Calculated properties

Ba$_5$Y$_2$Al$_2$ZrO$_{13}$ [P6$_3$/mmc, No. 194] by HSE06 hybrid DFT => calculated least direct gap 3.94 eV, calculated band gap with spin-orbit coupling 3.94 eV
Sc$_3$RhGa$_3$Si$_2$ [P$\bar{6}$2m, No. 189] by r2SCAN meta-GGA => mean Bader basin volume (Sc) 11.3 Å³, mean Bader basin volume (Rh) 21.3 Å³, mean Bader basin volume (Ga) 16.3 Å³, mean Bader basin volume (Si) 23.4 Å³
V2W6Al [C2/m] by r2SCAN meta-GGA => field gradient Vzz (V) -2.78 ×10²¹ V/m², field gradient's asymmetry (V) 0.56, quadrupole coupling size (V) 3.50 MHz, highest NQR line (V) 0.725 MHz, field gradient Vzz (Al) 0.58 ×10²¹ V/m², field gradient's asymmetry (Al) 0.69
Ti4GaAs [P4/mcc] by r2SCAN meta-GGA => elastic constant (C11) 231 GPa, elastic constant (C12) 87.1 GPa, elastic constant (C13) 79.5 GPa, elastic constant (C33) 257 GPa, elastic constant (C44) 114 GPa, elastic constant (C66) 83.0 GPa
dittmarite-type KMnPO$_4$·H$_2$O by r2SCAN+U => energy above hull 0.0 meV/atom, density 2.99 g/cm³
Mg$_5$I$_2$O$_{12}$ [P1, No. 1] by r2SCAN meta-GGA => mean Bader charge (Mg) 1.77 e, mean Bader charge (I) 3.70 e, mean Bader charge (O) -1.35 e
C24H32Br2N4O6 [P-1] by r2SCAN+rVV10 => electrons per atom (filled shells, C 2p) 2.7, band centre from the valence band top (filled shells, C 2p) -4.95 eV, electrons per atom (filled shells, H 1s) 0.7, band centre from the valence band top (filled shells, H 1s) -5.29 eV, electrons per atom (filled shells, O 2p) 4.6, band centre from the valence band top (filled shells, O 2p) -3.70 eV
MgPt$_5$Sn [P4/mmm, No. 123] by r2SCAN meta-GGA => formation energy -0.52 eV per atom